Simulation summary

When Cs4AsF3 (111) (space group #63) is calculated with r2SCAN+rVV10, the surface energy per unit area is 0.12 J/m2.
We ran r²SCAN on Sn5O6 (space group #14) and found that its ε_∞ (r2SCAN) is 6.03.
When Mg3Rh2Pd2Bi (space group #129) is calculated with r²SCAN, the V/N is 18.0 A^3/atom.
When NaLa7Ta7IO32 (space group #1) is calculated with r2SCANh, the magnetic moment is 0.00 μB/atom.
When Hf12Re5Os4Au5 (space group P4/mmm) is calculated with r²SCAN, the rigidity modulus is 88 GPa and the modulus of elasticity is 230 GPa.
We ran r²SCAN on AlSi10C12P (space group P3) and found that its crystallographic density D_x is 3.22 g/cm^3, its ΔE vs. competing phases is 43 meV/atom and its E_coh is 6.31 eV/atom.
When NaCu3Ru4O12 (space group #204) is calculated with r²SCAN, the rigidity modulus is 105 GPa and the modulus of elasticity is 274 GPa.
We ran r²SCAN on the (201) surface of Zr2W3Re (space group Pmma) and found that its surface energy per unit area is 3.29 J/m2.
We ran r²SCAN on CoAl6 (112) (space group #63) (no spin) and found that its work function φ is 4.14 eV.
We ran r2SCAN+rVV10, against HSE06's band edges on P_S in zinc monosulfide (ZnS) (space group #136) and found that its acceptor transition level of the dopant relative to the valence-band maximum is 1.16 eV and its energy separation between the deepest defect level and the nearest band edge is 1.16 eV.
We ran r²SCAN on YbRh3Ge2 (space group Imma) and found that its formation enthalpy is -0.82 eV/atom.
When silver(II) sulphate (AgSO4) (space group #11) is calculated with r²SCAN, the crystallographic density D_x is 4.28 g/cm^3, the ΔE vs. competing phases is 9 meV/atom and the E_coh is 3.87 eV/atom.
We ran r2SCANh on Zn7SnGe8O24 (space group #6) and found that its V/N is 9.4 A^3/atom.
We ran HSE on InAl2Cl7 (space group C2) and found that its calculated direct gap E_g^dir is 5.19 eV and its calculated E_g^SOC is 5.00 eV.
When Ti2SiC MAX phase is calculated with r²SCAN, the lowest formation energy of an A_B + B_A antisite defect pair is 3.56 eV.
We ran HSE on Ba3SiO (space group #185) and found that its magnetic moment is 0.00 μB/atom.